According to r²SCAN, Ag1 La1 Pb1 Se1 Te2 in No. 63 has a mean atomic volume of 30.4 Å3/atom.
At the r²SCAN level, Al3 Nb1 Ta2 Ti3 W3 in No. 35 shows a mean atomic volume of 16.4 Å3/atom.
According to HSE06, Cu1 P1 S3 in No. 136 (at 4 GPa) has a mean atomic volume of 19.2 Å3/atom.
At the r²SCAN level, BaSnF6 in Fm-3m (remark: without LO-TO splitting) shows a top zone-centre optical mode of 602 cm^-1.
According to r²SCAN, Ca1 O2 S1 in No. 41 has an average S nearest-neighbor distance of 1.603 angstrom.
According to PET-OMAD-S (machine-learned potential), intermetallic BaIr in No. 194 has a heat of formation of -0.11 eV per atom.
At the PET-OMAD-S (machine-learned potential) level, magnesium zinc selenide (MgZnSe2) in No. 115 (3 + 3 superlattice) shows a lattice thermal conductivity at room temperature, averaged over x, y and z of 9.664 W m⁻¹ K⁻¹, a phonon thermal conductivity κph in the plane normal to c at room temperature of 10.88 W m⁻¹ K⁻¹, a c-axis lattice thermal conductivity at room temperature of 7.235 W m⁻¹ K⁻¹ and a directionally averaged lattice thermal conductivity at room temperature without isotope scattering of 10.09 W m⁻¹ K⁻¹.
According to r²SCAN, ScAgGa in P-6m2 has a ρ0λ within the basal plane of 16.53 10⁻¹⁶ Ω m² and a ρλ product along [001] of 6.473 10⁻¹⁶ Ω m².